{"formula": "YScAlInN4", "sg": "Pmm2", "xc": "PET-OMat-S (machine-learned potential)", "remark": "doubtful: the cell and its end members may not have kept one structure", "energy of mixing from YScIn2N4 and YScAl2N4 in the Pmm2 structure [meV/atom]": 22.63}